First-principles data

Within PBEsol, TaVO5 [P21/m] is found to have a shortest distance from Ta to its first shell of neighbours of 1.887 Å and a longest distance from Ta to its first shell of neighbours of 2.225 Å.